formula; space group; system; functional; result
Bi3SbS3; P21/m; -2% biaxial strain in the (100) plane; HSE06; theoretical Eg (direct) 1.172 eV
tetragonal LiCd2GaSe4; I-4, #82; -; r²SCAN; bulk modulus B 46 GPa
tetragonal TaIrNi2; P4/mmm, #123; cell parameters taken from TaCoNi2; SevenNet-l3i5 (machine-learned potential); "elastic tensor component C44 95.25 GPa; isotropic Poisson ratio (VRH) 0.388; longitudinal wave speed cL in a polycrystal 5.609 km/s; transverse sound velocity vt of the polycrystalline aggregate 2.397 km/s; elastic Debye temperature θD 349.1 K"
SnBr2; Pnma; +3% uniaxial strain along [001]; r2SCAN+rVV10; "longest center-to-vertex distance in the Sn coordination polyhedron 3.684 Å; average strain perpendicular to the loading direction -1.040 %"
tetragonal Mg4Sc6HfZr; I4/mmm, #139; -2% biaxial strain parallel to (001); HISS; cell volume per atom 23.5 Å³ per atom
trigonal Sc2CuAl3; P3m1, #156; cell parameters taken from Sc2CuGa3; r²SCAN; "⟨dNN⟩ 2.590 Å; first-shell ⟨d⟩ at the Al site 2.657 Å"
monoclinic Ca2AgBiSe4; P2/m, #10; -; optPBE-vdW; cell volume per atom 26.5 Å³ per atom
hexagonal Zr4PbC2Se; P-6m2, #187; -; vdW-DF3-opt2; E_f -1.05 eV per atom
Ca3WO6; P21/c; +0.5% biaxial strain in the (100) plane; r²SCAN; "E_strained − E_unstrained 0.378 meV atom⁻¹; direction-averaged in-plane stress σip (positive for tension) 1.213 GPa"
tetragonal Cd4SSe2Te; P-4m2, #115; -; Stillinger-Weber (force field); "VRH shear modulus G 28.46 GPa; Young's modulus (Voigt–Reuss–Hill average) 72.02 GPa; elastic tensor component C11 87.60 GPa; elastic tensor component C12 26.91 GPa; elastic tensor component C13 36.81 GPa; elastic tensor component C33 84.23 GPa"
tetragonal MnPt2Cd; P4/mmm, #123; -; LDA; "D(E) averaged from about 0.4 eV below to about 0.4 eV above EF 0.684 states/eV per atom; largest single-site spin moment (m_max) 3.282 Bohr magnetons"
orthorhombic RuCo2IrRh2Al6; Pmm2, #25; -; PET-OMat-S (machine-learned potential); cell volume per atom 12.9 Å³ per atom